Computed values

γ-molybdenum monocarbide (space group P-6m2); DFT (r2SCAN); Raman shift of the strongest line 605 cm-1
AgZn3InS5 (space group P1); DFT (r2SCAN); Raman shift of the strongest line 242 cm-1; percent of the area under the Raman spectrum due to the strongest band 9; scattering efficiency of the most intense Raman band 170 ×10⁻⁹ per cm per sr; spectrally integrated Raman efficiency (all bands) 1900 ×10⁻⁹ per cm per sr; orientationally averaged clamped-ion permittivity 5.78
calcium hafnium oxide (CaHfO<sub>3</sub>) (space group P4mm); DFT (r2SCAN); Raman shift of the strongest line 76 cm-1; percent of the area under the Raman spectrum due to the strongest band 46; scattering efficiency of the most intense Raman band 260 ×10⁻⁹ per cm per sr; spectrally integrated Raman efficiency (all bands) 570 ×10⁻⁹ per cm per sr; orientationally averaged clamped-ion permittivity 3.88
C2H4AgN5O5 (space group Cc, No. 9); r2SCAN+rVV10 and r2SCAN; Raman shift of the strongest line 132 cm-1; percent of the area under the Raman spectrum due to the strongest band 9; scattering efficiency of the most intense Raman band 81 ×10⁻⁹ per cm per sr; spectrally integrated Raman efficiency (all bands) 900 ×10⁻⁹ per cm per sr; orientationally averaged clamped-ion permittivity 2.88
MgAl4O7 (space group C2/c); DFT (r2SCAN); Raman shift of the strongest line 485 cm-1; percent of the area under the Raman spectrum due to the strongest band 22; scattering efficiency of the most intense Raman band 8.6 ×10⁻⁹ per cm per sr; spectrally integrated Raman efficiency (all bands) 39 ×10⁻⁹ per cm per sr; orientationally averaged clamped-ion permittivity 2.69
half-Heusler HfNiSn (space group F-43m); DFT (r2SCAN); Raman shift of the strongest line 172 cm-1; percent of the area under the Raman spectrum due to the strongest band 74; scattering efficiency of the most intense Raman band 4600 ×10⁻⁹ per cm per sr; spectrally integrated Raman efficiency (all bands) 6200 ×10⁻⁹ per cm per sr; orientationally averaged clamped-ion permittivity 18.42
Ag<sub>4</sub>Ge<sub>2</sub>HgS<sub>7</sub> (space group Cc); DFT (r2SCAN); Raman shift of the strongest line 357 cm-1; percent of the area under the Raman spectrum due to the strongest band 9; scattering efficiency of the most intense Raman band 1600 ×10⁻⁹ per cm per sr; spectrally integrated Raman efficiency (all bands) 17000 ×10⁻⁹ per cm per sr; orientationally averaged clamped-ion permittivity 7.19
B<sub>3</sub>Ba<sub>5</sub>ClO<sub>9</sub> (space group C222<sub>1</sub>); DFT (r2SCAN); Raman shift of the strongest line 245 cm-1; percent of the area under the Raman spectrum due to the strongest band 13; scattering efficiency of the most intense Raman band 17 ×10⁻⁹ per cm per sr; spectrally integrated Raman efficiency (all bands) 140 ×10⁻⁹ per cm per sr; orientationally averaged clamped-ion permittivity 3.09
Bi<sub>6</sub>HfO<sub>16</sub>P<sub>2</sub> (space group C2); DFT (r2SCAN); Raman shift of the strongest line 105 cm-1; percent of the area under the Raman spectrum due to the strongest band 10; scattering efficiency of the most intense Raman band 120 ×10⁻⁹ per cm per sr; spectrally integrated Raman efficiency (all bands) 1200 ×10⁻⁹ per cm per sr; orientationally averaged clamped-ion permittivity 4.63
xenotime YPO4 (space group I41/amd); DFT (r2SCAN); Raman shift of the strongest line 994 cm-1; percent of the area under the Raman spectrum due to the strongest band 27; scattering efficiency of the most intense Raman band 50 ×10⁻⁹ per cm per sr; spectrally integrated Raman efficiency (all bands) 190 ×10⁻⁹ per cm per sr; orientationally averaged clamped-ion permittivity 3.12
Ba<sub>2</sub>F<sub>4</sub>O<sub>3</sub>W (space group Cc); DFT (r2SCAN); Raman shift of the strongest line 937 cm-1; percent of the area under the Raman spectrum due to the strongest band 34; scattering efficiency of the most intense Raman band 150 ×10⁻⁹ per cm per sr; spectrally integrated Raman efficiency (all bands) 440 ×10⁻⁹ per cm per sr; orientationally averaged clamped-ion permittivity 2.99
silver(I) orthoborate (Ag<sub>3</sub>BO<sub>3</sub>) (space group R-3c); DFT (r2SCAN); Raman shift of the strongest line 106 cm-1; percent of the area under the Raman spectrum due to the strongest band 22; scattering efficiency of the most intense Raman band 84 ×10⁻⁹ per cm per sr; spectrally integrated Raman efficiency (all bands) 390 ×10⁻⁹ per cm per sr; orientationally averaged clamped-ion permittivity 5.00
C15 Ru<sub>2</sub>Th; DFT (r2SCAN); Raman shift of the strongest line 102 cm-1
defect chalcopyrite zinc indium telluride; r2SCAN+rVV10 and r2SCAN; Raman shift of the strongest line 101 cm-1; percent of the area under the Raman spectrum due to the strongest band 50; scattering efficiency of the most intense Raman band 13000 ×10⁻⁹ per cm per sr; spectrally integrated Raman efficiency (all bands) 27000 ×10⁻⁹ per cm per sr; orientationally averaged clamped-ion permittivity 8.73
molybdic oxide (MoO<sub>3</sub>) (space group P6<sub>3</sub>); DFT (r2SCAN); Raman shift of the strongest line 801 cm-1; percent of the area under the Raman spectrum due to the strongest band 25; scattering efficiency of the most intense Raman band 3400 ×10⁻⁹ per cm per sr; spectrally integrated Raman efficiency (all bands) 14000 ×10⁻⁹ per cm per sr; orientationally averaged clamped-ion permittivity 5.64 [experimental value: MoO3 (Pnma): electronic permittivity = 5.31]
indium gallium sulfide InGaS<sub>3</sub> (space group P6<sub>1</sub>); DFT (r2SCAN); Raman shift of the strongest line 235 cm-1; percent of the area under the Raman spectrum due to the strongest band 51; scattering efficiency of the most intense Raman band 1100 ×10⁻⁹ per cm per sr; spectrally integrated Raman efficiency (all bands) 2200 ×10⁻⁹ per cm per sr; orientationally averaged clamped-ion permittivity 5.43
sodium indium bromide NaInBr<sub>4</sub> (space group P2<sub>1</sub>2<sub>1</sub>2<sub>1</sub>); r2SCAN+rVV10 and r2SCAN; Raman shift of the strongest line 188 cm-1; percent of the area under the Raman spectrum due to the strongest band 43; scattering efficiency of the most intense Raman band 590 ×10⁻⁹ per cm per sr; spectrally integrated Raman efficiency (all bands) 1400 ×10⁻⁹ per cm per sr; orientationally averaged clamped-ion permittivity 3.24
cesium erbium zinc selenide CsErZnSe<sub>3</sub> (space group Cmcm); r2SCAN+rVV10 and r2SCAN; Raman shift of the strongest line 199 cm-1; percent of the area under the Raman spectrum due to the strongest band 24; scattering efficiency of the most intense Raman band 170 ×10⁻⁹ per cm per sr; spectrally integrated Raman efficiency (all bands) 720 ×10⁻⁹ per cm per sr; orientationally averaged clamped-ion permittivity 5.06
BaOTeZn (space group P6<sub>3</sub>mc); r2SCAN+rVV10 and r2SCAN; Raman shift of the strongest line 145 cm-1; percent of the area under the Raman spectrum due to the strongest band 33; scattering efficiency of the most intense Raman band 220 ×10⁻⁹ per cm per sr; spectrally integrated Raman efficiency (all bands) 680 ×10⁻⁹ per cm per sr; orientationally averaged clamped-ion permittivity 5.53
AsBaMgSbSr (space group Cmc2<sub>1</sub>); r2SCAN+rVV10 and r2SCAN; Raman shift of the strongest line 124 cm-1; percent of the area under the Raman spectrum due to the strongest band 21; scattering efficiency of the most intense Raman band 900 ×10⁻⁹ per cm per sr; spectrally integrated Raman efficiency (all bands) 4200 ×10⁻⁹ per cm per sr; orientationally averaged clamped-ion permittivity 8.41
barium hexatitanate (BaTi<sub>6</sub>O<sub>13</sub>) (space group P-1); DFT (r2SCAN); Raman shift of the strongest line 140 cm-1; percent of the area under the Raman spectrum due to the strongest band 10; scattering efficiency of the most intense Raman band 480 ×10⁻⁹ per cm per sr; spectrally integrated Raman efficiency (all bands) 4900 ×10⁻⁹ per cm per sr; orientationally averaged clamped-ion permittivity 5.62
TlGe3TaO9 (space group P-6c2); DFT (r2SCAN); Raman shift of the strongest line 460 cm-1; percent of the area under the Raman spectrum due to the strongest band 26; scattering efficiency of the most intense Raman band 130 ×10⁻⁹ per cm per sr; spectrally integrated Raman efficiency (all bands) 510 ×10⁻⁹ per cm per sr; orientationally averaged clamped-ion permittivity 3.38
barium oxide chloride (Ba<sub>4</sub>OCl<sub>6</sub>) (space group P6<sub>3</sub>mc); r2SCAN+rVV10 and r2SCAN; Raman shift of the strongest line 190 cm-1; percent of the area under the Raman spectrum due to the strongest band 18; scattering efficiency of the most intense Raman band 31 ×10⁻⁹ per cm per sr; spectrally integrated Raman efficiency (all bands) 170 ×10⁻⁹ per cm per sr; orientationally averaged clamped-ion permittivity 3.00
magnesium zinc selenide MgZn<sub>3</sub>Se<sub>4</sub> (space group P-43m); DFT (r2SCAN); Raman shift of the strongest line 78 cm-1; percent of the area under the Raman spectrum due to the strongest band 73; scattering efficiency of the most intense Raman band 53 ×10⁻⁹ per cm per sr; spectrally integrated Raman efficiency (all bands) 72 ×10⁻⁹ per cm per sr; orientationally averaged clamped-ion permittivity 5.78